Formula  Space group  Case  Functional  Remark  Result
β-tungsten diphosphide (010)  -  thickness t = 16.7 Å  revPBE  -  near-Fermi-level density of states (DOS, window half-width ≈ 0.2 eV) 0.302 states/eV per atom
gold (111)  Fm-3m  thickness t = 4.7 Å  WC  -  near-Fermi-level density of states (DOS, window half-width ≈ 0.2 eV) 0.314 states/eV per atom
yttrium rhodium silicide YRh2Si2  I4/mmm  (100) surface plane, thickness t = 4.0 Å  DFT-PBEsol  -  workfunction 4.37 eV
LuAl3O6  Cm  neutral O vacancy (site 3 of 6), 30-atom cell, from the pure elements  MACE-MPA-0+D3(BJ) (machine-learned potential)  -  formation energy 7.88 eV
IrCu5Al4  C2/m  (010) surface, 4.0 Å film  DFT (r2SCAN)  -  workfunction 4.52 eV
ZrAl3  C2/m  neutral Zr vacancy, 32-atom cell, Al-rich  LAK  doubtful: it includes the strain energy of another functional's geometry  formation energy 0.97 eV
Na4MgTe2Cl2  I4/mmm  -  PET-OMat-S+D3(BJ) (machine-learned potential)  -  volume per atom 24.7 Å³/atom
CuAu-I ordered InGaAs2  -  Ge replacing Ga, 12.5% Ge doping, +1.5% biaxial strain in the (001) plane  DFT (r2SCAN)  -  calculated gap between the highest occupied and lowest unoccupied levels 0.000 eV
TiCrN2  P4/mmm  -  MACE-MPA-0 (machine-learned potential)  -  bulk modulus B 210 GPa
lanthanum indium gallium germanide La6In8GaGe  I4/m  -  optB88-vdW  -  volume per atom 29.0 Å³/atom
intermetallic Fe2Co2PtNi  P4/mmm  -  DFT-PBEsol  doubtful: it includes the strain energy of another functional's geometry  enthalpy of formation 0.02 eV/atom
Co2GeSi (001)  P21  thickness t = 9.0 Å  DFT (r2SCAN)  -  surface formation energy 2.01 J/m²